formula; space group; case; theory; remark; result
HfMo3Ga2C2; No. 156; -; DFT (LDA); -; E_f -0.37 eV per atom
HgCd2Te3; No. 31; -; hybrid DFT (HSE06); -; calculated minimum direct energy gap 0.848 eV
Y2Sc3In2N7; R3m; -1.5% biaxial strain in the (0001) plane; hybrid DFT (HSE06); -; "lattice parameter along the a axis 3.253 angstrom; lattice constant c 56.16 angstrom; calculated density 6.199 g/cm³; ⟨d_NN⟩ 2.290 angstrom; smallest first-neighbour distance of scandium 2.248 angstrom; d_max from Sc to its first coordination shell 2.279 angstrom"
MgZnAg2; Fm-3m; -; hybrid DFT (HSE06); -; "N(E) within ~0.2 eV of E_F 0.229 states/eV per atom; average Fermi velocity 15.20 10⁵ m/s"
ZrAuZn4; No. 191; +0.8% equibiaxial strain in (11-20); r2SCAN+SOC; -; N(E) within ~0.2 eV of E_F 0.389 states/eV per atom
Hf3SSe3Te2; No. 156; -; r2SCAN+D3(BJ); -; "calculated density 7.372 g/cm³; ⟨d_NN⟩ 2.686 angstrom; lattice parameter along the a axis 3.795 angstrom; lattice constant c 19.14 angstrom; ⟨d_NN⟩ (Hf site, 6-fold coordination) 2.718 angstrom"
Li4PoTe; No. 123; -; r2SCAN+rVV10; -; atomic volume 23.5 Å³/atom
SiH3Cl; No. 31; -; rVV10; without LO-TO splitting; ω_max(Γ) 2223 cm⁻¹
InAl2GaSb4; No. 82; -; DFT (LDA); -; E_f -0.14 eV per atom
ordered Ga0.5Al0.5N; No. 156; -; hybrid DFT (HSE06); doubtful: it includes the strain energy of another functional's geometry; E_f -1.07 eV per atom
Pb4Ge2S3Se3; C2/m; -; HSE12s+SOC; -; calculated band gap 0.29 eV
Sc2GeSe4; C2/m; -; DFT-PBEsol; without LO-TO splitting; ω_max(Γ) 275 cm⁻¹